Q³ α-cristobalite SiO2(101) surface (4.9 SiOH nm⁻²), band of the bend of CH bonded to two C and Hf (mixed with the bend of OH bonded to Si; skeletal bend at CH bonded to two C and Hf; the 5th highest in wavenumber of 5 such; 9 modes per cell) at the reacting site after the step O-Hf(C5H5)2Cl* + H2O → O-Hf(C5H5)2(OH)* + HCl (earlier: HfCp2Cl2 binds at O-H and loses Cl as HCl), slab model with a cell area of 1.6 nm² by rev-vdW-DF2 (remark: not checked against measurements; the product may have lower forms) => infrared intensity per cell for polarization perpendicular to the surface 77 km/mol